First-principles data

compound & symmetry & system & functional & length of the most stretched Cd–Te bond at 0% shear strain [Å] & length of the most stretched Cd–Te bond at 1.4% shear strain [Å] & length of the most stretched Cd–Te bond at 3.5% shear strain [Å] & length of the most stretched Cd–Te bond at 7% shear strain [Å] & length of the most stretched Cd–Te bond at 10.5% shear strain [Å] & length of the most stretched Cd–Te bond at 14% shear strain [Å] \\
\hline
CdTe & F-43m & in shear on (001) along [110], other stresses relaxed & r2SCAN meta-GGA & 2.838 & 2.842 & 2.847 & 2.859 & 2.873 & 2.888 \\